DFT results

Crystal, System, Theory, Remark, Energy relative to F on the surface [eV]
subsurface interstitial F under the Mo(100) surface, "the most weakly bound atom of an adsorbed layer of 10.1 F atoms/nm² (8 per cell), with the others left on the surface, most stable site up to 2.15 Å deep", r2SCAN+rVV10 on rescaled rev-vdW-DF2 geometries, the same calculation in rev-vdW-DF2 missed its lab check on pure metals, 4.41
subsurface interstitial F under the Mo/Si-terminated tetragonal MoSi2(110) surface, "the most weakly bound atom of an adsorbed layer of 5.6 F atoms/nm² (3 per cell), with the others left on the surface, most stable site 2.15 to 4.3 Å deep", RPBE on rescaled rev-vdW-DF2 geometries, "the same calculation in rev-vdW-DF2 missed its lab check on pure metals; run without spin, though it may be magnetic; metastable, as a structure with a displaced host atom lies over 1 eV lower", 5.25
subsurface interstitial F under the Al-terminated θ-CuAl2(001) surface, "1.4 F atoms/nm², most stable site up to 2.15 Å deep", rev-vdW-DF2, this method missed its lab check on pure metals; reference state: not fully relaxed, 1.39
interstitial fluorine impurity just beneath the (100) face of copper, "the most weakly bound atom of an adsorbed layer of 10.2 F atoms/nm² (6 per cell), with the others left on the surface, most stable site 2.15 to 4.3 Å deep", RPBE on rescaled rev-vdW-DF2 geometries, "the same calculation in rev-vdW-DF2 missed its lab check on pure metals; a host atom moved far off its site; metastable, as a structure with a displaced host atom lies lower", 2.35
F in a subsurface interstitial site of stepped Rh(211), "the most weakly bound atom of an adsorbed layer of 5.6 F atoms/nm² (4 per cell), with the others left on the surface, most stable site up to 2.15 Å deep", BEEF-vdW on rescaled rev-vdW-DF2 geometries, "the same calculation in rev-vdW-DF2 missed its lab check on pure metals; metastable, as a structure with a displaced host atom lies lower", 4.13
subsurface interstitial F under the N-terminated ε-TaN(10-11) surface, "the most weakly bound atom of an adsorbed layer of 9.5 F atoms/nm² (8 per cell), with the others left on the surface, most stable site up to 2.15 Å deep", rev-vdW-DF2, "this method missed its lab check on pure metals; metastable, as a structure with another adatom moved lies lower", 2.83